Calculated properties

We ran DFT-r2SCAN on orthorhombic Zr10AlSn5 [Amm2, #38] (dopants on mutually distant sites) and found that its density of states within about 0.4 eV of the Fermi level is 0.564 states/eV per atom and its interaction energy of the pair (negative for attraction) is 0.034 eV.
When hexagonal Pd3Ga [P6_3/mmc, #194] is calculated with DFT-PBEsol, the calculated band gap is 0.0 eV.
When tetragonal Ag2Cu3(101) surface [P4/mmm, #123] (d_slab = 8.3 Å) is calculated with r²SCAN+SOC (remark: doubtful), the density of states within about 0.2 eV of the Fermi level is 0.318 states/eV per atom.
We ran OFR2 on Ti replacing Hf (Ti_Hf) in cubic HfNiCuIn [F-43m, #216] (sublattice concentration 1/8) and found that its density of states within about 0.4 eV of the Fermi level is 0.446 states/eV per atom.
We ran PBEsol+DMFT on tetragonal Cr2InS4 [I4_1/amd, #141] and found that its largest lasting moment of a d shell in the paramagnet is 3.471 μB and its largest instantaneous moment of a d shell is 3.652 μB.
When O substituting for N (next to 1 Al and 3 Ga) in Ga3AlN4 [Pmm2] (1 in 16) is calculated with DFT-PBEsol (remark: doubtful), the net spin moment of the cell is 0.176 μB and the largest spin moment on one atom is 0.004 μB.
When trigonal Sc2HfN3 [P-3m1, #164] is calculated with HSEsol, the density of states within about 0.4 eV of the Fermi level is 0.142 states/eV per atom.
We ran MACE-MPA-0 (machine-learned potential) on InAlSb2 [Cm] and found that its volume is 26 Å³/atom.
We ran MACE-MPA-0 (machine-learned potential) on MgAs2 [Pna21] and found that its elastic Debye temperature is 225.4 K.
When trigonal Ac2S2Te(11-20) surface [P-3m1, #164] (d_slab = 4.8 Å) is calculated with TASK, the electron affinity is 1.1 eV.
We ran DFT-HSE06 on Si replacing In (Si_In) in orthorhombic InAlBP3 [Pmn2_1, #31] (sublattice concentration 1/4) and found that its calculated widest gap near the Fermi level is 0.489 eV and its calculated gap between filled and empty levels is 0.000 eV.
We ran PET-MAD-S 1.6 (machine-learned potential) on Y6GaAs2 [P-62m] (remark: doubtful: the cell is unstable against strain in DFT) and found that its elastic constant C44 is 47.04 GPa, its Poisson's ratio (Hill average) is 0.274, its longitudinal speed of sound in a polycrystal is 4.441 km/s, its transverse speed of sound in a polycrystal is 2.478 km/s and its elastic Debye temperature is 279.4 K.